Calculated properties

Formula	Space group	Case	Functional	Remark	Result
TiMoN2	P4/mmm	-	DFT-r2SCAN	-	bulk modulus 290 GPa
K2PdSe2	Immm	at 300 K	r²SCAN+rVV10	-	median free path (heat carriers) 19 nm; median speed (heat carriers) 2.1 km/s; median lifetime (heat carriers) 8.0 ps
TeSO4	C2/c	-	r²SCAN+rVV10	has imaginary modes	most imaginary phonon frequency -35 cm-1; highest phonon frequency 1306 cm-1; highest longitudinal phonon frequency at gamma 1306 cm-1
O3-type KCrO2	-	-	DFT-HSE06	-	electronic permittivity 3.90; refractive index 1.97; birefringence 0.233; reflectance below the gap 0.107; electronic polarisability 5.64 Å³ per formula unit
InGaN2	I-42d	p-type conduction	HSE06+SOC	-	highest power factor over relaxation time (300 K) 19 ×10¹⁰ W/(m K² s); highest power factor over relaxation time (600 K) 54 ×10¹⁰ W/(m K² s); highest power factor over relaxation time (900 K) 90 ×10¹⁰ W/(m K² s)
SrCaZnSbP	Cmc2_1	-	HSE06+SOC	-	undoped conductivity over relaxation time (300 K) 1.4e-05 ×10¹⁸ per Ω m s; undoped conductivity over relaxation time (600 K) 0.013 ×10¹⁸ per Ω m s; undoped conductivity over relaxation time (900 K) 0.16 ×10¹⁸ per Ω m s
Sr4BiNTe	I4mm	at 600 kelvin	r²SCAN+rVV10	-	lattice thermal conductivity 0.96 W/(m K); isotopically pure lattice thermal conductivity 0.96 W/(m K); lattice thermal conductivity in 100 nm grains 0.80 W/(m K); lattice thermal diffusivity 0.74 mm²/s; isochoric heat capacity 1.30 MJ/(m³ K); heat capacity weighted anharmonic linewidth percent of frequency 5.8
CaMgNiF6	P-31c	-	r²SCAN+U	-	vibrational free energy (50 K) 53 meV/atom; vibrational free energy (100 K) 52 meV/atom; vibrational free energy (200 K) 42 meV/atom; vibrational free energy (298 K) 23 meV/atom; vibrational free energy (600 K) -72 meV/atom; vibrational free energy (1000 K) -257 meV/atom